H at the Σ3 (111)[11̄0] STGB of Mo (bcc), interstitial site, solute coverage 5.82 atoms/nm² by r2SCAN + Landauer transport (remark: this method missed its lab check on pure metals' clean boundaries) → excess specific resistance relative to the clean boundary 0.12 fΩ m², resistance–area product (RA) 0.904 fΩ m², electron reflection coefficient R (mean) 52.2 %, Landauer G/A 0.5781 ×10¹⁵ S/m²
Al substituting for Sc at the asymmetric 35.4° grain boundary (1 -4 1)/(-11 -4 5) (Σ27) in L12 Al3Sc, lowest-energy of the configurations sampled, 0.94 antisite atoms nm⁻² by PBEsol + Landauer transport (remark: the same calculation in r2SCAN missed its lab check on pure metals' clean boundaries; includes any change in the boundary's own structure) → excess specific resistance relative to the clean boundary -0.122 fΩ m²
Cl substituting for Ru at the Σ3 (112)[1-10] symmetric tilt grain boundary in CsCl-type RuAl, 2.29 solute atoms per nm² by PBEsol + Landauer transport (remark: the same calculation in r2SCAN missed its lab check on pure metals' clean boundaries; may not be converged) → excess specific resistance relative to the clean boundary 0.692 fΩ m², resistance–area product (RA) 1.31 fΩ m², electron reflection coefficient R (mean) 64.2 %, Landauer G/A 0.4889 ×10¹⁵ S/m²
N at a (101̄3)[12̄10] STGB in hcp Ru, interstitial site, solute coverage 4.5 atoms/nm² by PBEsol + Landauer transport (remark: the same calculation in r2SCAN missed its lab check on pure metals' clean boundaries; may not be converged) → excess specific resistance relative to the clean boundary 0.129 fΩ m², resistance–area product (RA) 0.449 fΩ m², electron reflection coefficient R (mean) 44.0 %, Landauer G/A 0.9808 ×10¹⁵ S/m²
CsCl-type NiAl Σ3 (112)[11̄0] symmetric tilt boundary with Sn replacing Ni, solute coverage of 1.24 nm⁻² by r2SCAN + Landauer transport (remark: this method missed its lab check on pure metals' clean boundaries; may not be converged) → excess specific resistance relative to the clean boundary 0.061 fΩ m², resistance–area product (RA) 0.351 fΩ m², electron reflection coefficient R (mean) 26.9 %, Landauer G/A 0.7653 ×10¹⁵ S/m²
F solutes at the asymmetric Σ75 52.2° (3 4̄ 0)/(2 1̄1 10) interface in fcc Cu, energetically lowest configuration sampled, 8.34 solute atoms per square nanometre by r2SCAN + Landauer transport (remark: this method missed its lab check on pure metals' clean boundaries; the solute changed the boundary's structure) → excess specific resistance relative to the clean boundary 0.982 fΩ m², resistance–area product (RA) 1.18 fΩ m², electron reflection coefficient R (mean) 57.9 %, Landauer G/A 0.4917 ×10¹⁵ S/m²
H at the Σ11 (113)[11̄0] STGB in fcc Ir, interstitial site, solute coverage 2.72 atoms/nm² by PBEsol + SOC + Landauer transport (remark: the same calculation in r2SCAN missed its lab check on pure metals' clean boundaries; may not be converged) → excess specific resistance relative to the clean boundary 0.008 fΩ m², resistance–area product (RA) 0.336 fΩ m², electron reflection coefficient R (mean) 39.4 %, Landauer G/A 1.173 ×10¹⁵ S/m²
Mn substituting for Co at the Σ11 (113)[1-10] symmetric tilt grain boundary in fluorite CoSi2, 1.07 solute atoms per nm² by r2SCAN + Landauer transport (remark: this method missed its lab check on pure metals' clean boundaries; the functionals differ widely on the added resistance; what a magnetic solute adds depends strongly on the functional; the functionals differ on the solute's moment; may not be converged) → excess specific resistance relative to the clean boundary -0.14 fΩ m², resistance–area product (RA) 1.84 fΩ m², electron reflection coefficient R (mean) 59.6 %, Landauer G/A 0.3237 ×10¹⁵ S/m²
O at the asymmetric 52.2° grain boundary (3 -4 0)/(2 -11 10) (Σ75) in fcc Rh, lowest arrangement found, 5.54 solute atoms per nm² by r2SCAN + Landauer transport (remark: this method missed its lab check on pure metals' clean boundaries; the solute changed the boundary's structure) → excess specific resistance relative to the clean boundary 0.124 fΩ m², resistance–area product (RA) 0.538 fΩ m², average probability that an electron coming from the (3 4̄ 0) grain is reflected 55.8 %, average probability that an electron coming from the (2 1̄1 10) grain is reflected 55.4 %, Landauer G/A 1.033 ×10¹⁵ S/m²